Formula & Symmetry & Theory & Remark & Bulk modulus [GPa] \\
\hline
monoclinic AgAuW10 & C2/m & r2SCAN meta-GGA & - & 280 \\
trigonal Br6VZr & P-31m & rVV10 & - & 17 \\
tetragonal La3RuZn2 & P4/mmm & DFT (PBEsol) & - & 62 \\
Na2AgNbO4 & I-42m & GAM & - & 48 \\
tetragonal CoFe2Mn & I4/mmm & DFT (PBEsol) & doubtful & 185 \\
trigonal Hf2Se3Te3Ti & P3m1 & HSE06+D3(BJ) & - & 39 \\
orthorhombic ordered AlP0.4Sb0.6 & Imm2 & DFT (PBEsol) & - & 64 \\
HfTa2CN2 & Immm & DFT (PBEsol) & - & 308 \\
tetragonal ordered GaSb0.2As0.8 & I-4 & HISS & - & 75 \\
orthorhombic B4Ca2Co2Rh3 & Fmmm & DFT (PBEsol) & - & 172 \\
tetragonal Rh5Ru & P4/mmm & DFT (PBEsol) & - & 304 \\
rhombohedral CaILiTe & R3m & DFT (PBEsol) & - & 17 \\